Simulation summary

## HgFeC$_4$N$_4$S$_4$ (space group I$\bar{4}$), $\mathrm{B_{C}}$, with 25% boron
r²SCAN results
lattice constant a: 11.08 Å
lattice constant c: 4.734 Å
mean distance from the doped site to its nearest neighbour: 1.287 Å
change in volume per atom: 2.687 %

## Sc$_4$Ag$_2$InAl (space group R$\bar{3}$m)
r²SCAN results
formation energy: -0.42 eV per atom

## Sc5SbSe5 (space group C2/m)
MACE-MPA-0 (machine-learned potential) results
lowest optical phonon at the zone centre (negative if imaginary): 61.04 cm⁻¹

## Zr$_3$MoSi$_2$ (space group Pmc2$_1$)
v2-sregTM results
density of states within about 0.4 eV of the Fermi level: 0.711 states/eV per atom

## V$_2$In (space group I4/mmm)
GGA-PBEsol results
volume: 15.5 Å³ per atom

## SrCa$_2$Ga$_2$ (space group P4/mbm)
r²SCAN results
lattice constant a: 8.309 Å
lattice constant c: 4.358 Å

## Ga2PAs (space group P21/m), (010) surface, 13.7 Å film
MS-B86bl results
electron affinity: 4.15 eV

## Co$_4$Ni (100) surface (space group C2/m), 3.5 Å slab
MS-PBEl results
computed band gap: 0.00 eV

## chalcopyrite AgAlS$_2$, $\mathrm{Sn_{S}}$, with 12.5% tin
HISS results
computed widest gap near the Fermi level: 1.572 eV
computed gap between filled and empty levels: 1.572 eV
experimental value: undoped AgAlS2 (chalcopyrite, I-42d): band gap 3.13 eV

## Nb$_4$Mn$_5$Al (110) surface (space group P4/mmm), 4.3 Å slab
HSE results
net magnetic moment: 0.98 μB per atom

## La$_3$Ga$_4$Cl (space group I4/mcm), $\mathrm{In_{Ga}}$, substituted fraction x = 1/16
TM results
density of states within about 0.4 eV of the Fermi level: 0.398 states/eV per atom

## alpha′-Ag$_3$In, $\mathrm{Hg_{In}}$, substituted fraction x = 1/8
GGA-PBEsol results
substitution energy: 0.13 eV

## ZrVRh$_6$ (space group P4/mmm), $\mathrm{W_{V}}$, substituted fraction x = 1/4
HSE results
density of states within about 0.4 eV of the Fermi level: 0.451 states/eV per atom

## InBN2 (space group I-42d), (110) surface, 9.5 Å film
HSE results
computed smallest direct gap: 2.339 eV

## BaPdIn (space group C2/m)
PET-OMat-S (machine-learned potential) results
remark: without LO-TO splitting
highest zone-center phonon frequency: 170 cm⁻¹

## BaPd$_5$Ga$_2$ (100) surface (space group Immm), 9.9 Å slab
PET-OMat-S (machine-learned potential) results
surface energy: 0.85 J/m²

## Mg$_4$TiSiO$_8$ (space group C2/m), neutral $\mathrm{O_{i}}$, 28-atom supercell, elemental reference states
r²SCAN results
formation energy: 1.21 eV

## TaNb2 (space group Cmmm), (010) surface, 13.9 Å film
HSE results
work function: 4.77 eV

## Cd2HgZnS4 (space group Pmm2)
r²SCAN+SOC results
computed widest gap near the Fermi level: 1.129 eV
computed gap between filled and empty levels: 1.129 eV

## SnGeSTe (space group Pm)
r²SCAN+rVV10 results
mean electron effective mass: 0.31 electron masses

## CaVB$_4$ (11$\bar{2}$0) surface (space group P6/mmm), 9.1 Å slab
BEEF-vdW results
work function: 3.62 eV

## RbKS (space group Pnma), (001) surface, 9.4 Å film
r²SCAN+D4+SOC results
remark: doubtful: it includes the strain energy of another functional's geometry
surface energy: 0.31 J/m²

## Mo$_2$SeTe$_3$ (space group Cm), 2D sheet, 1 ML
r²SCAN+rVV10 results
remark: doubtful
ionization potential: 5.32 eV

## CaPd$_4$In$_2$, (100)-oriented slab, film thickness ~8 Å, plane indexed on the ordered lattice, Pb replacing the outermost In atoms
GGA-PBEsol results
computed band gap: 0.00 eV

## La$_2$PdPtGa$_4$Al$_8$ (space group I4/mmm)
r²SCAN+rVV10 results
computed band gap: 0.00 eV

## Hf5Fe4Al (space group P4/mmm)
GGA-PBEsol results
lattice constant a: 3.115 Å
lattice constant c: 16.07 Å

## CsGaO$_2$ (space group C2/m)
GGA-PBEsol results
elastic Debye temperature: 358.8 K

## In$_2$CrAlO$_6$ (space group R3)
GGA-PBEsol results
bulk modulus: 185 GPa

## Si$_6$CGe$_5$ (space group Pm), neutral $\mathrm{C_{i}}$, 24-atom supercell, elemental reference states
GGA-PBEsol results
formation energy: 1.01 eV

## Ti2CoNiSi2 (space group Pmc21)
GGA-PBEsol results
density of states within about 0.4 eV of the Fermi level: 0.724 states/eV per atom
shear modulus (Hill average): 110.0 GPa
Young's modulus (Hill average): 277.3 GPa
Poisson's ratio (Hill average): 0.261
longitudinal speed of sound in a polycrystal: 7.609 km/s
transverse speed of sound in a polycrystal: 4.329 km/s

## VMoS$_2$Te$_2$ (space group Cm)
rev-vdW-DF2 results
lattice constant a: 5.823 Å
lattice constant b: 3.362 Å
lattice constant c: 13.22 Å
density: 6.048 g/cm³
mean distance to the nearest neighbour: 2.498 Å
mean distance from Te to its 3 nearest neighbours: 2.715 Å

## MgSnN$_2$ (space group I$\bar{4}$2d)
MACE-MPA-0+D3(BJ) (machine-learned potential) results
remark: without LO-TO splitting
highest zone-center phonon frequency: 616 cm⁻¹